Q: What does r2SCAN give for an O atom (bonded to 1 In and 2 Ga; 3.68 Å from the defect) at an O vacancy holding two H (charge +2; as one H on metal and a hydroxyl; the missing O was bonded to 3 Ga; nearest metals Ga at 1.8 Å, Ga at 2.1 Å, Ga at 2.1 Å, Ga at 3.1 Å and Ga at 3.6 Å) in amorphous In-Ga oxide (In:Ga = 1:5) (remark: such values missed their lab check; a learned potential made the glass)?
A: The oxygen-17 quadrupolar coupling C_Q is 5.47 MHz and the EFG tensor asymmetry is 0.23.

Task: estimate the r2SCAN with a full core hole result for an O atom (neighbours Ga at 1.90 Å (which has 4 O), Ga at 2.02 Å (5 O), In at 2.03 Å (4 O), Zn at 2.36 Å (5 O)) in amorphous InGaZnO4 cooled from the melt at 3 K/ps (non-defective cell, melt-quench realization 5, spectrum broadened by 1 eV, photon energies calibrated using the experimental ZnO peak) (remark: not checked against measurements; a learned potential made the glass).
Answer: X-ray absorption cross-section σ at O K-edge peak 1 of 2 1.11 Mb and oxygen K-edge photoabsorption cross section at peak 2 of 2 0.55 Mb

Task: estimate the RPBE on r2SCAN geometries result for Si substituting for Ru in amorphous Ru50Ti50 (mean value over the sites sampled) (remark: not checked against measurements; a learned potential made the glass).
Answer: E_f of the substitutional defect relative to bulk Si and bulk Ru -0.95 eV

Q: What does RPBE give for Ag at the coincidence interface of Mo(110) with N-terminated TiN(111) (one solute atom per 0.98 nm², matched at 14:13 surface cells, rotated by 0.8°, TiN strained by 0.2% and -2.7%) (remark: the same calculation in r2SCAN missed its lab check; an idealized interface, with no sites tried inside the TiN; the fracture surfaces are metastable)?
A: The change in ideal work of separation per segregant atom, Rice-Wang thermodynamic model, segregant on the TiN fracture surface (negative if embrittling) is -1.24 eV.

Task: estimate the ωB97M-V//ωB97X-D3(BJ) result for the gas-phase adduct of NbF5 with CH3SH preceding protonolysis to Nb(CH3S)F4 and HF (singlet state) (remark: not checked against measurements).
Answer: H − H(separated reactants) at 298 K -68.5 kJ/mol

Q: What does PBEsol give for the tetragonal (P42/nmc) phase of Hf0.5Zr0.5O2 with cation-site La on 12.5% of cation sites and anion-site F on 6.25% of anion sites (σ = 0, single SQS configuration, Hf14Zr14La4O60F4) (remark: the same calculation in r2SCAN+rVV10 missed its lab check; the tetragonal cell is distorted, and is tetragonal only on average)?
A: The ⟨ε^S⟩, static relative permittivity is 31.2, the lowest principal static dielectric constant at constant strain is 26.6, the intermediate principal static dielectric constant (strain-clamped) is 31.1 and the largest principal static εr at constant strain is 35.8.

Task: estimate the PBEsol ΔSCF on r2SCAN+rVV10 geometries result for a surface O atom (bonded to Mo of the adsorbate; 1.0 Å above the adsorbate-free surface's top heavy atom) beside reacted MoF6 (split into F5MoO (with O from the slab, on Zn) and F (on Zn)) on fluorinated wurtzite ZnO(10-10), with 11.9 F per nm² (coverage 0.75 per nm²) (remark: its lab check passed, but had no case like this; the surface is metastable, as it has a lower form; other products may be lower; less sure, as electrons probably drifted into a level that the hole pulls down).
Answer: O 1s binding energy (referenced to the vacuum level of the adsorbate-free surface, calibrated to one measured line) 538.41 eV and O 1s binding energy shift relative to the substrate peak 1.22 eV

Task: estimate the r2SCAN result for an In atom (bonded to 6 O; 3.40 Å from the defect) at an O vacancy (charge +2; the missing O was bonded to 4 Zn; nearest metals Zn at 2.5 Å, Zn at 2.6 Å, Zn at 2.6 Å, Zn at 2.9 Å and Zn at 3.0 Å) in In-Ga-Zn oxide (amorphous, 5:1:6 metal atomic ratio) (remark: not checked against measurements; a learned potential made the glass; without the cell's charged background, about 0.2 eV higher per unit of positive charge; with the core hole its sign may differ).
Answer: In 1s binding energy shift in the initial-state approximation, relative to the In mean in the pristine film 0.29 eV and initial-state indium 1s core-electron binding energy minus that of the same atom without the defect -0.15 eV

Q: What does r2SCAN give for Ru (space group P63/mmc) (in shear on (11-22) along [-1-123], other stresses relaxed)?
A: The lowest Christoffel eigenvalue ρv² over all propagation directions at 7% shear strain is 153.6 GPa.

Task: estimate the HSE06-D3(BJ)//r2SCAN+rVV10 with a ωB97M-V cluster correction result for the etch step (*Ge)2(*GeH)Ge(OH) + HCl(g) → (*Ge)(*GeH)GeCl(OH) + *GeH (HCl breaking the Ge-Ge back bond) on (2×1)-reconstructed Ge(100) surface with one OH/H pair on every dimer and all OH on the same side of the row (at the Ge (initially O 1.80 Å, Ge 2.44/2.45/2.52 Å) where the 2.45 Å bond breaks, 1.28 nm² cell area) (remark: not checked against measurements; a proton is already shared or passed in the adsorbed state).
Answer: initial-state adsorption energy Ead (negative for binding) -0.68 eV

Task: estimate the r2SCAN result for Y substituting for Al neighboring C substituting for N in aluminium nitride (AlN) (charge +3, atom: C with 1 N at 1.38 Å, 2 Al at 1.99 to 2.00 Å and 1 Y at 2.42 Å, part of the defect).
Answer: ground-state q_Bader(C) -0.63 e

Q: What does PBEsol on HSE06 geometries give for Y substituting for Ge neighboring N substituting for O in quartz-type germanium(IV) oxide (charge +1, spin 1/2, about C1 symmetry, nucleus: Y with 5 O at 2.05 to 2.81 Å and 1 N at 2.37 Å, part of the defect, 2.37 Å from the atom with the most spin) (remark: a lower, rearranged state exists)?
A: The site spin magnetisation (Voronoi-cell integration) is 0.008 electrons.

Task: estimate the r2SCAN result for a B-on-N antisite defect in h-boron nitride (space group P63/mmc) (total spin moment of 1 μB in the +1 charge state and 0 μB in the 0 charge state) (remark: such energies were too low in their lab check).
Answer: vertical photoluminescence energy for electron capture at charge +1 3.25 eV and vertical photoionization energy for hole emission from charge state +1 1.54 eV

Task: estimate the DD-PBE0 on HSE06 geometries result for substitutional Te neighboring substitutional In in elemental silicon (Si) (charge 0, spin 1/2, about C3v symmetry, nucleus: Te with 3 Si at 2.60 to 2.61 Å and 1 In at 2.85 Å, part of the defect, 2.6 Å from the atom with the most spin) (remark: the cell is far too small for this state; the isotropic part lacks core polarization).
Answer: A_iso(¹²⁵Te) -2145 MHz and anisotropic ¹²⁵Te hyperfine constant b (A∥ = a + 2b) -25.0 MHz

Task: estimate the PBEsol ΔSCF on r2SCAN+rVV10 geometries result for a C atom (in a molecule with no bond to the surface; bonded to H and 2 C; one of 2 alike) of intact adsorbed pyrrole on clean Cu(111) surface (surface concentration Γ = 1.14 nm⁻²) (remark: its lab check passed, but had no case like this; a charge-transfer final state, so the main line may lie higher).
Answer: C 1s binding energy (referenced to the Fermi level, calibrated to one measured line) 284.59 eV

Q: What does PBEsol on r2SCAN geometries give for the recoil ejection of SiO from the surface of Si3N4 (β phase) (10-10), bare prior to replacing 2 N with 3 O (6.0 per square nanometre) (SiO kicked as a unit along the outward surface normal, shared ligands included, bound by 3 Si-O and 1 O-Si bonds, Si 2.42 Å below the topmost atom, 1.32 nm² supercell, T = 0 K) (remark: not checked against measurements)?
A: The rigid separation energy of neutral SiO from the surface (no atoms relaxed) is 16.71 eV.

Q: What does DLPNO-CCSD(T)/CBS//B3LYP-D4 plus ωB97M-V/SMD solvation give for the aqueous SiF3-OSiH3 + HF reaction (Si–O cleavage, SiO2 cluster model) (microsolvated with 1 extra H2O, 1 mol·L⁻¹ etchant, associative (via adduct)) (remark: this method missed its lab check)?
A: The ΔG of the reactant complex vs. separated reactants (25 °C) is 23.4 kJ/mol, the Gibbs free energy difference ΔG at 25 °C of transition state 1 (Si-F formation accompanied by H transfer) with respect to the sum of the isolated reactants is 43.9 kJ/mol, the ΔG(INT1, adduct) at 25 °C relative to separated reactants is 38.6 kJ/mol, the relative Gibbs energy of TS2 (hydrogen transfer, 25 °C, separated reactants as zero) is 68.1 kJ/mol and the Gibbs free energy change from the separated reactants to the product complex at 25 °C is 25.7 kJ/mol.

Q: What does RPBE//rev-vdW-DF2 give for the reaction Ni(dmap)2(g) + 3 SiH2I2(g) → NiSi(s) + 2 SiI3OCH(CH2N(CH3)2)(CH3)(g) + 3 H2(g) (dmap: 1-dimethylamino-2-propoxide) (remark: this method missed its lab check, putting depositions too far uphill)?
A: The reaction energy from total electronic energies is -2.98 eV, the Gibbs reaction energy at 200 °C, all gases at 1 bar each is -3.37 eV, the Gibbs reaction energy at 300 °C, all gases at 1 bar each is -3.45 eV and the Gibbs reaction energy at 400 °C, all gases at 1 bar each is -3.53 eV.

Task: estimate the r2SCAN+rVV10 result for the band of the bend of OH bonded to Si (mixed with the Si-O stretch of OH bonded to Si; the higher in wavenumber of 2 such; one mode per cell) at the reacting site after the step Hf-O-H* + SiCl4 → Hf-O-SiCl3* + HCl (earlier: HfCl4 binds at O-H and loses Cl as HCl, then H2O replaces the grafted group's Cl with OH, releasing HCl (three times)) on OH-terminated α-cristobalite SiO2(101) with 4.9 single Si-OH groups per nm² (lateral cell size 1.6 nm²) (remark: not checked against measurements; the product may have lower forms).
Answer: out-of-plane IR intensity per cell 4.2 km/mol

Q: What does r2SCAN+rVV10 give for Al/Zn(0001) (single adatom, B step, triangular microfacet) (remark: the adatom is metastable, as it's lower once it enters or rearranges the surface)?
A: The step attachment energy at the ascending step edge, relative to the terrace (negative if bound to the step) is -0.586 eV.

Q: What does HSE06 on r2SCAN+rVV10 geometries give for antipolar orthorhombic (Pbca) Hf0.75Zr0.25O2 with Ga on 12.5% of the cation sites and compensating vacancies on 3.12% of the O sites (stress-free, one quasi-random Hf21Zr7Ga4O62 cell) (remark: not checked against measurements)?
A: The ΔE vs. Pca2_1 is 28.2 meV per formula unit.

Q: What does LDA give for rock-salt MgO with 1 Li in place of Mg and 1 F in place of O in a 16 f.u. cell (most stable configuration found, fully relaxed (zero stress), space group I4mm, a ≤ b ≤ c in pseudocubic setting, single domain, clamped, 0 K) (remark: the same calculation in r2SCAN+rVV10 missed its lab check; r2SCAN+rVV10 misses the rise in permittivity seen in real (Be,Mg)O films)?
A: The mean static relative permittivity is 9.57, the static dielectric constant ε0 in the a direction is 9.20, the total (electronic + ionic) dielectric constant along b is 9.76 and the zero-frequency relative permittivity for E ∥ c is 9.76.

Task: estimate the RPBE on rescaled r2SCAN geometries result for a free-standing (10-11) slab, 1.9 nm thick, of hexagonal rhenium (Re) (space group P63/mmc) (18 atomic planes, top and bottom Re-terminated and truncated 0.35 Å above the next plane, [1-210] transport at 300 K) (remark: not checked against measurements).
Answer: ballistic conductance per unit width 23.2 G₀/nm, ballistic Landauer conductance per cross-sectional area G/A 0.942 ×10¹⁵ S/m², area-normalized ballistic conductance relative to bulk 0.856 and conductivity relative to bulk at the same constant relaxation time 0.631

Q: What does collision-limit rate theory on ωB97M-V//ωB97X-D3(BJ) give for the gas-phase protolysis Ir(Me-amd)(CO)2 + CH3OH → Ir(CH3O)(CO)2 + HMe-amd (HMe-amd: N,N'-dimethylacetamidine, Me-amd: N,N'-dimethylacetamidinate) (remark: this method missed its lab check on rates; no saddle was found, and the real rate may be far lower)?
A: The log10 rate constant (upper bound, cm3 molecule-1 s-1, 100 °C, high-P limit) is -26.2, the log10 rate constant (upper bound, cm3 molecule-1 s-1, 200 °C, high-P limit) is -22.2, the log10 rate constant (upper bound, cm3 molecule-1 s-1, 300 °C, high-P limit) is -19.6 and the log10 rate constant (upper bound, cm3 molecule-1 s-1, 400 °C, high-P limit) is -17.8.

Q: What does r2SCAN give for an In atom (bonded to 6 O; to 5 O without the defect; 2.57 Å from the defect) at an O vacancy holding two H (charge +2; as one H on metal and a hydroxyl; the missing O was bonded to 1 In, 1 Ga and 1 Zn; nearest metals Ga at 1.7 Å, In at 2.3 Å, Zn at 2.4 Å, In at 3.3 Å and Zn at 3.4 Å) in amorphous In-Ga-Zn oxide (In:Ga:Zn = 2:1:2) (remark: not checked against measurements; a learned potential made the glass; without the cell's charged background, about 0.2 eV higher per unit of positive charge; with the core hole its sign may differ)?
A: The In 1s binding energy shift in the initial-state approximation, relative to the In mean in the pristine film is -0.28 eV and the initial-state indium 1s core-electron binding energy minus that of the same atom without the defect is 0.13 eV.

Task: estimate the r2SCAN+rVV10//rev-vdW-DF2 result for NO adlayer on Al-terminated NiAl(100) (simulation cell of 1.0 nm² in the surface plane) (remark: not checked against measurements; the surface itself rearranges; a forced packing, past saturation).
Answer: ΔE_ads per adsorbate (mean, 14.1 nm^-2, negative = exothermic) -2.19 eV

Task: estimate the DD-RSH-CAM result for Re on Al's site in ScAl7N8 (space group Cm) (an ordered alloy, on the 2a site with 4 N neighbours at a mean 1.91 Å).
Answer: photoluminescence linewidth at 300 K for recombination of a conduction-band electron with the defect in charge state +2 0.60 eV

Task: estimate the r2SCAN ΔSCF on r2SCAN+rVV10 geometries result for a C atom (bonded to 3 H and Si; C-Si 1.88 Å; one of 2 alike) of intact adsorbed SiMe3(NMe2) on adsorbate-free In2O3(111) in the bixbyite structure (surface concentration Γ = 0.56 nm⁻²) (remark: not checked against measurements).
Answer: C 1s core-level shift relative to C bonded to 3 H and one Si in gas-phase SiMe3(NMe2) 0.20 eV, initial-state contribution to the C 1s core-level shift relative to C bonded to 3 H and Si in gas-phase SiMe3(NMe2) 1.08 eV and final-state (relaxation) part of the C 1s binding-energy shift vs C bound to 3 H and one Si in gaseous (dimethylamino)trimethylsilane -0.88 eV

Task: estimate the LAK on r2SCAN geometries result for a Ga atom (bonded to 4 O; 3.45 Å from the defect) at interstitial H (charge -1; as H on metal; nearest metals Zn at 1.7 Å, In at 2.0 Å, Ga at 3.0 Å, In at 3.3 Å and Zn at 3.4 Å) in In-Ga-Zn oxide (amorphous, 3:2:1 metal atomic ratio) (remark: such values missed their lab check; a learned potential made the glass; usually not the lowest form at this charge; includes a lasting rearrangement of the glass).
Answer: ⁷¹Ga quadrupole coupling C_Q (eQV_zz/h) -21.8 MHz

Task: estimate the HSE06 (partly with r2SCAN force constants) + T-matrix and Boltzmann transport result for Cr substituting for Ge in zinc-blende Ge0.5Si0.5 (ordered structure, charge state -1, 3 unpaired electrons, free-carrier scattering neglected) (remark: the same calculation in r2SCAN missed its lab check on dopants that give free carriers; leaves out scattering by the defect's spin or reorientation; rough, as its electronic state depends on the k-points; the real, disordered material conducts heat much less well; rough, as an atom is too loosely held to be harmonic).
Answer: lattice heat conductivity for 1 × 10¹⁷ defects per cubic centimetre at 300 K 129 W m⁻¹ K⁻¹, phononic thermal conductivity at 300 K with 1 × 10¹⁸ defects per cubic centimeter 117 W m⁻¹ K⁻¹, lattice thermal conductivity (LTC) with 1 × 10^19 defects/cm^3 at T = 300 K 74.0 W m⁻¹ K⁻¹, lattice thermal conductivity at 300 K for a defect concentration of 1 × 10²⁰ cm⁻³ 23.9 W m⁻¹ K⁻¹ and phonon heat conductivity for 1 × 10²¹ defects per cubic centimeter at 300 K 5.29 W m⁻¹ K⁻¹

Q: What does PBEsol give for the band of the Ru-C stretch of CH bonded to two C and Ru (mixed with the skeletal bend at C bonded to three C and Ru; skeletal bend at CH bonded to two C and Ru; 5 modes per cell) at the reacting site after the step Ru(EtCp)2 → C14H17Ru* + H* (Ru(EtCp)2 dissociates at a C-H bond of an ethyl's CH3) on Ir(111), with a quarter layer of O in fcc hollows (2×2) (lateral cell size 1.0 nm²) (remark: not checked against measurements; the product may have lower forms)?
A: The out-of-plane IR intensity per cell is 10 km/mol.

Task: estimate the PBEsol result for polar orthorhombic (Pca21) ZrO2 with Ca on 3.12% of the cation sites and W on 3.12% of the cation sites (stress-free, one quasi-random Zr30CaWO64 cell, lowest unconstrained path found for polarization reversal in 32 formula units) (remark: not checked against measurements).
Answer: polarization switching barrier 21.1 meV per formula unit